Simulation summary

[r2SCAN-L] ordered Zr₀.₇₅Ti₀.₂₅O₂ [P-43m, #215] (remark: doubtful): average electron effective mass = 2.87 m0
[rev-vdW-DF2] AgC₄N₃ (silver tricyanomethanide) [Ima2, #46] (remark: doubtful): average electron effective mass = 4.03 m0
[DFT-PBEsol] HfTl₂MgTe₄ [P4/nbm, #125]: average electron effective mass = 0.29 m0
[r2SCAN+D3(BJ)] C₁₁H₂₀N₂Se₃ [P1, #1] (remark: doubtful): average electron effective mass = 3.86 m0
[optB88-vdW] ordered Ba₀.₂₅Sr₀.₅Ca₀.₂₅Te [P2/m, #10] (remark: doubtful): average electron effective mass = 0.36 m0
[DFT (LDA)] C10H11NTe [P-1], at 2 GPa: average electron effective mass = 1.67 m0
[DFT (r2SCAN)] InK₂AsI₆ [R3, #146]: average electron effective mass = 0.14 m0
[DFT-PBEsol] MgCa₂O₂I₂ [C2/m, #12]: average electron effective mass = 0.31 m0
[SCAN+rVV10] HgSn₂Pb₂S₅ [Cm, #8], +0.5% biaxial strain in the (001) plane: average electron effective mass = 0.33 m0
[rev-vdW-DF2] SbAlCl₆ [C2/m, #12] (remark: doubtful): average electron effective mass = 3.27 m0
[DFT-PBEsol] NbAg₃S₂Se₂ [Cmm2, #35] (remark: doubtful): average electron effective mass = 1.21 m0
[v2-sregTM] Hg₃AsCl₂Br [Pm, #6]: average electron effective mass = 0.11 m0
[DFT (LDA)] C₁₄H₁₄Cl₂N₂OZn [P-1, #2], at 1 GPa (remark: doubtful): average electron effective mass = 5.48 m0
[SCAN] Cs₂GeCl₂At₂ [I4/mmm, #139]: average electron effective mass = 0.29 m0
[DFT-PBEsol] In3Al3P2As4 [P3m1]: average electron effective mass = 0.06 m0
[DFT (r2SCAN)] Pb₂TiSrO₆ [P4mm, #99]: average electron effective mass = 0.29 m0
[DFT (LDA)] ordered CuAl₀.₅Ga₀.₅Se₂ [I-4, #82]: average electron effective mass = 0.08 m0
[DFT-PBEsol] CsGeSbI₆ [P312, #149]: average electron effective mass = 0.53 m0
[DFT-PBEsol] ordered Cd₀.₅Mg₀.₅Se₀.₅Te₀.₅ [Pmn2₁, #31], on the lattice of HgMgSeTe: average electron effective mass = 0.12 m0
[DFT-PBEsol] Sr₃V₂O₈ (strontium orthovanadate) [C2, #5], -0.8% biaxial strain in the (001) plane (remark: doubtful): average electron effective mass = 2.03 m0
[DFT (r2SCAN)] Sr2CuSb [Fm-3m]: average electron effective mass = 0.18 m0
[DFT (LDA)] Al2Se5 [C2/m], at 3 GPa: average electron effective mass = 0.21 m0
[hybrid DFT (HSE06)] RuMg₂H₆ [Fm-3m, #225], at 12 GPa: average electron effective mass = 0.68 m0
[DFT-PBEsol] LiBSe₂ [I-42d, #122]: average electron effective mass = 0.40 m0